## Ga$_{2}$ZnCuLa (I-4m2, no. 119), (100) surface, 4.3 Å film
r2SCAN+SOC results
workfunction: 3.93 eV

## ZrGaAl2 (I4/mmm), Sn substituting for Ga, 1 in 9
mBEEF results
D(E) averaged from about 0.4 eV below to about 0.4 eV above E$_{F}$: 0.312 states/eV per atom

## Cu$_{5}$Pt (P2/m, no. 10), (001) surface, 18.7 Å film
r²SCAN results
E$_{surf}$: 1.69 J/m^2

## NiVLaP$_{2}$ (I-4m2, no. 119), (100) surface, 7.6 Å film
GGA-PBEsol results
workfunction: 3.84 eV

## ZnMg$_{2}$O$_{3}$ (Cmc2$_{1}$, no. 36), (100) surface, 4.9 Å film
HSEsol results
electron affinity: 2.44 eV

## MgSc2SnO6 (P-3m1), (10-10) surface, 8.7 Å film
HSE06 results
electron affinity: 3.43 eV

## PtTiSe$_{4}$, In$_{Ti}$ in a sheet, 1 in 6
r²SCAN results
substitutional energy: 3.04 eV

## Nb$_{10}$Si$_{7}$ (P-31m, no. 162), Ga$_{Si}$ (6-fold site), 1 in 14
HSE06 results
D(E) averaged from about 0.4 eV below to about 0.4 eV above E$_{F}$: 0.388 states/eV per atom

## InAuZr (P6$_{3}$mc, no. 186), (11-20) surface, 9.1 Å film
TM results
D(E) averaged from about 0.2 eV below to about 0.2 eV above E$_{F}$: 0.938 states/eV per atom

## ordered Mg$_{0.25}$Zn$_{0.5}$Hg$_{0.25}$Se$_{0.5}$Te$_{0.5}$ (Pm, no. 6)
GGA-PBEsol results
directional harmonic mean hole mass ⟨1/m$_{h}$*⟩⁻¹: 0.160 mₑ
G$_{VRH}$: 18.25 GPa
VRH Young's modulus: 48.64 GPa
highest Γ-point phonon frequency of the simulation cell: 283.3 cm⁻¹
energy of mixing ΔE$_{mix}$ (reference states: Zn$_{3}$HgSe$_{2}$Te$_{2}$ and Mg$_{3}$HgSe$_{2}$Te$_{2}$, both in space group Amm2): 9.257 meV atom⁻¹
ν$_{VRH}$: 0.333

## ZrAg$_{2}$CuLiSe$_{4}$ (P-42m, no. 111)
GGA-PBEsol results
formation enthalpy: -0.69 eV/atom

## gallium(II) sulfide (GaS) (R-3m, no. 166), Si$_{S}$, 1 in 14
LDA results
remark: doubtful: it includes the strain energy of another functional's geometry
substitutional energy: 3.34 eV

## InGa4AsSb4 (R3m), neutral As-on-Sb antisite (site 4 of 4), 30-atom cell
r²SCAN results
mean outward relaxation of the nearest neighbours around the defect: -0.135 Å
largest atomic shift in the host crystal: 0.158 Å

## Cu$_{2}$Ir$_{3}$ (R-3m, no. 166)
GGA-PBEsol results
remark: without LO-TO splitting
maximum zone-center phonon frequency (no LO-TO splitting): 255 cm⁻¹

## pyrite-type SiN$_{2}$, (110) surface, 9.4 Å film
GGA-PBEsol results
valence band maximum below the vacuum level: 5.52 eV

## Al$_{2}$Ga$_{4}$N$_{5}$As (P3m1, no. 156), O$_{N}$ (site 5 of 5), 1 in 15
HSE06 results
D(E) averaged from about 0.4 eV below to about 0.4 eV above E$_{F}$: 0.115 states/eV per atom